Q: What does LDA give for SnSiS4 (I-4) (on the lattice of SnGeS4) (remark: doubtful)?
A: The m$_h$* (harmonic average over directions) is 0.733 m_e.

Q: What does PBEsol give for YLuAl2O6 (P-3m1) (+2.4% [0001] uniaxial strain)?
A: The m$_h$* (harmonic average over directions) is 1.250 m_e, the E$_{strain}$ is 3.457 meV/atom and the uniaxial tensile stress (negative in compression) is 4.177 GPa.

Task: estimate the optB86b-vdW result for lutetium niobate (LuNbO$_4$) (P$\bar{4}$m2, no. 115).
Answer: m$_h$* (harmonic average over directions) 1.476 m_e

Task: estimate the PBE+D3(BJ) result for InGa$_5$Se$_4$S$_2$ (Cm, no. 8).
Answer: m$_h$* (harmonic average over directions) 0.252 m_e

Q: What does r²SCAN give for Sr2HfTiO6 (Pmm2) (+1.5% biaxial strain in the (010) plane) (remark: doubtful)?
A: The m$_h$* (harmonic average over directions) is 1.337 m_e.

Task: estimate the PBEsol result for InGaMgO$_4$ (R3m, no. 160) ([0001] axis strained by +1%, remaining dimensions unchanged) (remark: doubtful).
Answer: m$_h$* (harmonic average over directions) 2.801 m_e

Q: What does PBEsol give for KInBrI (R3m, no. 160) (pressurized to 1.5 GPa)?
A: The m$_h$* (harmonic average over directions) is 0.816 m_e.

Q: What does AM05 give for brannerite-type CdV2O6 (C2/m) (+2% biaxial strain in the (010) plane)?
A: The m$_h$* (harmonic average over directions) is 1.194 m_e, the E$_{strain}$ is 3.580 meV/atom and the mean in-plane stress σ$_∥$ (positive = tensile) is 2.192 GPa.

Task: estimate the r²SCAN result for Si$_3$GeO$_8$ (P1, no. 1) (remark: doubtful).
Answer: m$_h$* (harmonic average over directions) 4.664 m_e

Q: What does GFN1-xTB (tight binding) give for SnSi$_4$C$_5$ (P3m1, no. 156) (uniaxial [1$\bar{1}$00] strain of +3%)?
A: The m$_h$* (harmonic average over directions) is 1.064 m_e, the E$_{strain}$ is 10.98 meV/atom and the uniaxial tensile stress (negative in compression) is 10.01 GPa.

Q: What does PBE+SOC give for Hf$_2$ZrTiO$_8$ (C222, no. 21) (remark: doubtful)?
A: The m$_h$* (harmonic average over directions) is 3.066 m_e.

Q: What does revPBE give for hexagonal germanium dioxide ((0001) in-plane biaxial strain of +3%) (remark: doubtful)?
A: The m$_h$* (harmonic average over directions) is 3.553 m_e.

Q: What does r²SCAN give for alpha-cadmium indium selenide ((001) in-plane biaxial strain of -0.5%)?
A: The m$_h$* (harmonic average over directions) is 0.716 m_e, the E$_{strain}$ is 0.290 meV/atom and the mean in-plane stress σ$_∥$ (positive = tensile) is -0.271 GPa.

Q: What does LDA give for a freestanding sheet of bismuth chloride (BiCl$_3$) (constrained to the YCl$_3$ lattice)?
A: The m$_h$* (harmonic average over directions) is 2.105 m_e.

Task: estimate the TASK result for BSb (F-43m).
Answer: m$_h$* (harmonic average over directions) 0.168 m_e

Task: estimate the WC result for scheelite strontium tungstate (I4$_1$/a, no. 88) ((001) in-plane biaxial strain of -3%).
Answer: m$_h$* (harmonic average over directions) 2.259 m_e

Task: estimate the PBE result for PbNb2O6 (R3) (+1.5% biaxial strain in the (0001) plane) (remark: doubtful).
Answer: m$_h$* (harmonic average over directions) 2.188 m_e

Task: estimate the PBE result for Cd4Zn3SeTe6 (R3m).
Answer: m$_h$* (harmonic average over directions) 0.182 m_e

Task: estimate the SCC-DFTB (tight binding) result for hexagonal diamond Si (P63/mmc) (+1% biaxial strain in the (10-10) plane).
Answer: m$_h$* (harmonic average over directions) 0.194 m_e, E$_{strain}$ 2.678 meV/atom and mean in-plane stress σ$_∥$ (positive = tensile) 2.083 GPa
In the lab, unstrained Si (phase not stated) shows a hole mass of 0.16 m_e (smallest effective mass).

Task: estimate the r2SCAN+rVV10 result for lithium bismuthate (LiBiO$_3$) (R$\bar{3}$c, no. 167) (remark: doubtful).
Answer: m$_h$* (harmonic average over directions) 2.637 m_e

Task: estimate the PBE+D3(BJ) result for MoSeTe (P63mc).
Answer: m$_h$* (harmonic average over directions) 1.082 m_e, polycrystalline shear modulus in the Voigt-Reuss-Hill approximation 41.73 GPa, VRH Young's modulus 99.36 GPa, C11 159.7 GPa and C12 34.29 GPa

Task: estimate the PBEsol result for Sr$_2$ZrSnO$_6$ (P4/m, no. 83) ((110) in-plane biaxial strain of -1%).
Answer: m$_h$* (harmonic average over directions) 1.121 m_e, E$_{strain}$ 3.310 meV/atom and mean in-plane stress σ$_∥$ (positive = tensile) -3.711 GPa

Q: What does PBE give for Mg$_5$SeTe$_4$ (I$\bar{4}$, no. 82)?
A: The m$_h$* (harmonic average over directions) is 0.457 m_e.

Task: estimate the LDA result for Mo2TeS3 (Cm) (+1% uniaxial strain along [001]).
Answer: m$_h$* (harmonic average over directions) 0.855 m_e